| crystal | symmetry | case | theory | ΔHf [eV atom⁻¹] |
|---|---|---|---|---|
| TiPd2Cu | Pmmn | - | DFT-r2SCAN | -0.52 |
| YBrF2 | P21/m | - | DFT-r2SCAN | -3.68 |
| columbite-type cadmium metatantalate | - | - | DFT-r2SCAN | -2.75 |
| AgMnBr4 | P21/c | - | r2SCAN+rVV10 | -0.75 |
| DyIr2Si2 | I4/mmm | - | DFT-r2SCAN | -1.19 |
| BaTa2O6 | Pbam | - | DFT-r2SCAN | -3.28 |
| K2Li2SnTe4 | Ibam | - | r2SCAN+rVV10 | -0.94 |
| Cd2Sn2As3P | C2 | - | r2SCAN+rVV10 | -0.17 |
| half-Heusler LiMgP | F-43m | - | DFT-r2SCAN | -0.90 |
| ScTi3N4 | C2/m | - | DFT-r2SCAN | -2.00 |
| Cu16CdSnB14Se32 | I-4 | NSP calculation | r2SCANh | -0.23 |
| BiGa7Si8O28 | P1 | - | DFT-r2SCAN | -2.50 |